First-principles data

Q: What does PET-MAD-S 1.6 (machine-learned potential) give for a neutral Ir interstitial in CaTi2Ir2 (I4/mmm) (25-atom cell, from the pure elements)?
A: The defect formation energy is 0.74 eV.

Q: What does EAM (force field) give for the (11-20) facet of Au3Cu (R-3m) (4.3 Å film)?
A: The surface energy γ is 1.27 J m⁻².